Calculated properties

Crystal & Space group & System & Method & Remark & Result \\
\hline
α-Al₂O₃ & R3̄c & C atom occupying an Al lattice site (CAl), neutral, off-center C, 1 unpaired electron & HSE06 hybrid DFT & - & on-site force constant of C along the softest direction 15.2 eV/Å²; on-site IFC of C (intermediate axis) 43.3 eV/Å²; largest eigenvalue of the on-site force-constant matrix of C 43.3 eV/Å² \\
zinc-blende GaSb & F-43m & C on Ga's site, charge +1 & HSE06 hybrid DFT & - & direction-independent on-site spring constant k of carbon 9.9 eV/Å² \\
c-BAs & - & C atom occupying a B lattice site (CB), neutral charge state with 1 unpaired electron & r2SCAN meta-GGA & rough, as its electronic state depends on the k-points; sensitive to a small gap between the defect's levels & on-site force constant of C along the softest direction 12.8 eV/Å²; on-site IFC of C (intermediate axis) 12.8 eV/Å²; largest eigenvalue of the on-site force-constant matrix of C 15.0 eV/Å² \\
bixbyite In₂O₃ & Ia3̄ & C atom occupying an O lattice site (CO), charge state +4, C relaxed off-center, resembling an interstitial–vacancy pair & HSE06 hybrid DFT & rough, as an atom is too loosely held to be harmonic & on-site force constant of C along the softest direction 8.7 eV/Å²; on-site IFC of C (intermediate axis) 50.5 eV/Å²; largest eigenvalue of the on-site force-constant matrix of C 60.9 eV/Å² \\
InP & - & C atom occupying an In lattice site (CIn), charge state +1 & DFT (PBEsol) & - & direction-independent on-site spring constant k of carbon 10.7 eV/Å² \\
AlN & - & C atom occupying a N lattice site (CN), neutral charge state with 1 unpaired electron & HSE06 hybrid DFT & from a small supercell, whose images affect the defect strongly & on-site force constant of C along the softest direction 13.4 eV/Å²; on-site IFC of C (intermediate axis) 17.0 eV/Å²; largest eigenvalue of the on-site force-constant matrix of C 21.2 eV/Å² \\
cubic BN & - & C atom occupying a B lattice site (CB), q = -1, with off-site relaxation of the carbon atom & HSE06 hybrid DFT & - & on-site force constant of C along the softest direction 30.9 eV/Å²; on-site IFC of C (intermediate axis) 48.7 eV/Å²; largest eigenvalue of the on-site force-constant matrix of C 50.0 eV/Å² \\
zinc-blende AlAs & F-43m & C on As's site, charge -1 & DFT (PBEsol) & - & direction-independent on-site spring constant k of carbon 14.6 eV/Å² \\
AlSb & F-43m & C on Al's site, charge +1 & r2SCAN meta-GGA & - & direction-independent on-site spring constant k of carbon 9.1 eV/Å² \\
Ge & - & C interstitial defect (Cᵢ), q = +1, 1 unpaired spin & r2SCAN meta-GGA & rough, as its electronic state depends on the k-points & on-site force constant of C along the softest direction 2.6 eV/Å²; on-site IFC of C (intermediate axis) 21.5 eV/Å²; largest eigenvalue of the on-site force-constant matrix of C 23.5 eV/Å² \\
wurtzite BeO & P6₃mc & C atom occupying a Be lattice site (CBe), charge state +2 & DFT (PBEsol) & - & on-site force constant of C along the softest direction 37.1 eV/Å²; on-site IFC of C (intermediate axis) 38.3 eV/Å²; largest eigenvalue of the on-site force-constant matrix of C 38.3 eV/Å² \\
beta-Si₃N₄ & - & C atom occupying a Si lattice site (CSi), q = -2, with off-site relaxation of the carbon atom & r2SCAN meta-GGA & - & on-site force constant of C along the softest direction 21.3 eV/Å²; on-site IFC of C (intermediate axis) 23.6 eV/Å²; largest eigenvalue of the on-site force-constant matrix of C 31.6 eV/Å² \\
4H-SiC & P6₃mc & 4H, C(h) site & r2SCAN meta-GGA & - & on-site force constant of C along the softest direction 25.0 eV/Å²; on-site IFC of C (intermediate axis) 25.5 eV/Å²; largest eigenvalue of the on-site force-constant matrix of C 25.5 eV/Å² \\
alpha-Ga₂O₃ & - & C atom occupying an O lattice site (CO), charge state +4, C relaxed off-center, resembling an interstitial–vacancy pair & DFT (PBEsol) & - & on-site force constant of C along the softest direction 7.0 eV/Å²; on-site IFC of C (intermediate axis) 35.8 eV/Å²; largest eigenvalue of the on-site force-constant matrix of C 44.7 eV/Å² \\